formula & system & functional & remark & Mo 3d5/2 binding energy (referenced to the Fermi level, calibrated to one measured line) [eV] & Mo 3d5/2 binding energy shift relative to the substrate peak [eV] & initial-state Mo 3d5/2 chemical shift referenced to the substrate signal [eV] & final-state term of ΔE$_B$(Mo 3d5/2) relative to the substrate peak [eV] \\
\hline
clean Mo(110) & surface Mo atom (bonded to 10 Mo, and to 2 C of the adsorbate; 0.1 Å above the adsorbate-free surface's top heavy atom) beside reacted hexafluorobutadiene (split into C4F4 (on Mo) and 2 × F (on Mo)), coverage = 0.89/nm2 & r2SCAN ΔSCF on r2SCAN+rVV10 geometries & its lab check passed, but had no case like this; other products may be lower & 227.74 & -0.16 & -0.07 & -0.09 \\